Simulation summary

HSE06 run on silicon carbodiimide nitride in No. 41, point defect S(N), 8b site, CN = 1 (C), d_avg = 1.21 Å (remark: the host's gap may be too narrow; this method missed its lab check) finished: donor level (+/0) above E_v = 2.67 eV, donor level (+/0) below E_c = 3.14 eV, acceptor level (0/-) above E_v = 3.71 eV, acceptor level (0/-) below E_c = 2.10 eV